Computed values

SrB2NbO6 (R-3) by DFT (r2SCAN) => DOS within ~0.4 eV of E<sub>F</sub> 0.679 states/eV per atom
monoclinic AlGa<sub>5</sub>PAs<sub>2</sub>Sb<sub>3</sub> (Cm, #8) by MACE-MPA-0 (machine-learned potential) => E<sub>f</sub> -0.25 eV per atom